[rev-vdW-DF2] SiI2* on CsCl-structured RuSi(110), Ru/Si-terminated, precovered with 14.4 F nm⁻², slab area 0.97 × 10⁻¹⁴ cm² per cell (remark: the surface itself rearranges; the layer rearranges into a lower form than its reference; an adsorbed state may be short-lived; the layer has a lower arrangement that the search missed; the search may have missed a lower arrangement of the layer; may include a further rebuilding of the surface; the layer is metastable): net Bader charge on the adsorbate = 0.57 e, work function change on adsorption = -0.83 eV, highest harmonic wavenumber of the adsorbate = 422 cm-1
[r2SCAN+rVV10] Si(OEt)4 adsorbed on hydroxylated wurtzite ZnO(0001), with 5.6 bridging OH per nm², molecularly adsorbed at 0.92 per nm² (remark: the slab has an unscreened polarization field; a bond of the surface opens): net Bader charge on the adsorbate = 0.05 e, vacuum level shift on adsorption = 0.79 eV
[rev-vdW-DF2] CH3CH2CH2C adsorbed on Al/Ru-terminated RuAl(110): net Bader charge on the adsorbate = -0.60 e, work function change on adsorption (one adsorbate per 1.01 nm²) = -0.55 eV, highest harmonic wavenumber of the adsorbate = 3006 cm-1
[rev-vdW-DF2] Zr(MeCp)2(CH3) adsorbed on Al-terminated D023-ZrAl3(110) (remark: some starts fell apart, so it may be short-lived): net Bader charge on the adsorbate = -0.17 e, work function change on adsorption (one adsorbate per 2.45 nm²) = -0.65 eV, highest harmonic wavenumber of the adsorbate = 3152 cm-1
[rev-vdW-DF2] N2O/Rh(111) (methylcyclopentadienyl precoverage 1.9 nm⁻²), slab area 1.57 × 10⁻¹⁴ cm² per cell: net Bader charge on the adsorbate = -0.78 e, work function change on adsorption = 0.30 eV, highest harmonic wavenumber of the adsorbate = 1502 cm-1
[r2SCAN+rVV10] H2O2 on clean Ni(111), molecularly adsorbed at 1.20 per nm² (remark: at best metastable, as a reacted form is lower in r2SCAN+rVV10): net Bader charge on the adsorbate = -0.05 e, work function change on adsorption = -0.04 eV, magnitude of the adsorbate's Hirshfeld spin moment = 0.02 μB
[rev-vdW-DF2] CH3CH2O adsorbed on Mo(110) precovered with 8.9 Cl per nm², 1.12 nm² cell (remark: the layer rearranges into a higher form than its reference, and a lower one may exist): net Bader charge on the adsorbate = -0.55 e, work function change on adsorption = -0.49 eV, highest harmonic wavenumber of the adsorbate = 3063 cm-1
[rev-vdW-DF2] HCHO* on PF3-precovered Ru(0001), 2.9 PF3 nm⁻², slab area 1.02 × 10⁻¹⁴ cm² per cell: net Bader charge on the adsorbate = -0.54 e, work function change on adsorption = -0.13 eV, highest harmonic wavenumber of the adsorbate = 2977 cm-1
[rev-vdW-DF2] CH3(ads) on (Al,Co)-terminated CoAl(110) with Cl preadsorbed at 6.6 nm⁻², slab area 0.91 × 10⁻¹⁴ cm² per cell: net Bader charge on the adsorbate = -0.49 e, work function change on adsorption = -0.16 eV, highest harmonic wavenumber of the adsorbate = 2993 cm-1
[r2SCAN+rVV10] W(NtBu)2(NMe2)2 adsorbed on bare β-Si3N4(0001), molecularly adsorbed at 0.67 per nm² (remark: partly dissociated, with a bond stretched by over 18%; the surface is metastable, as it has a lower form): net Bader charge on the adsorbate = -0.47 e, vacuum level shift on adsorption = -1.71 eV
[rev-vdW-DF2] CH3CNHCH2 adsorbed on the Co/Si-terminated CoSi2(110) surface: net Bader charge on the adsorbate = -1.22 e, work function change on adsorption (one adsorbate per 1.21 nm²) = -0.89 eV, highest harmonic wavenumber of the adsorbate = 3344 cm-1
[rev-vdW-DF2] TaI adsorbed on Al-terminated Al3Ta(110) with 17.2 × 10¹⁴ atoms/cm² of predeposited Al, slab area 1.4 × 10⁻¹⁴ cm² per cell (remark: the surface itself rearranges; an adsorbed state may be short-lived): net Bader charge on the adsorbate = -0.86 e, work function change on adsorption = 0.21 eV, highest harmonic wavenumber of the adsorbate = 198 cm-1
[rev-vdW-DF2] Al(CH3)2 on Cp-covered Al3Sc(111) (mixed Al/Sc termination, initially 3.0 Cp ligands per nm²), slab area 2.03 × 10⁻¹⁴ cm² per cell (remark: the surface itself rearranges; may include a further rebuilding of the surface): net Bader charge on the adsorbate = -0.19 e, work function change on adsorption = 0.03 eV, highest harmonic wavenumber of the adsorbate = 3063 cm-1
[rev-vdW-DF2] Ir(100) with adsorbed IrO: net Bader charge on the adsorbate = -0.07 e, work function change on adsorption (one adsorbate per 1.19 nm²) = 0.33 eV, highest harmonic wavenumber of the adsorbate = 937 cm-1
[rev-vdW-DF2] SiH3N(CH3)2 adsorbed on Si-terminated C54-TiSi2(111) precovered with 13.2 F per nm², 1.36 nm² cell (remark: the surface itself rearranges; the layer rearranges into a lower form than its reference; it may split as it lands; the layer has a lower arrangement that the search missed; the search may have missed a lower arrangement of the layer; may include a further rebuilding of the surface; the layer is metastable): net Bader charge on the adsorbate = 0.15 e, work function change on adsorption = -1.31 eV, highest harmonic wavenumber of the adsorbate = 3093 cm-1
[r2SCAN+rVV10] Ta(NtBu)(NEt2)3 adsorbed on 4H-SiC(0001), with one H on each top Si atom, coverage 0.64 per nm², intact: net Bader charge on the adsorbate = -0.02 e, vacuum level shift on adsorption = -0.14 eV